Calculated properties

Compound, Symmetry, System, Theory, Remark, Result
CoNiGeSi, Pmmm, -, LDA, doubtful: it includes the strain energy of another functional's geometry, E_form -0.3 eV/atom
Pb2AlTaO6, No. 225, in the Ba2AlTaO6 lattice, GGA-PBEsol, -, average nearest-neighbour interatomic distance 2.143 angstrom; mean Pb-site bond distance (CN = 12) 2.817 angstrom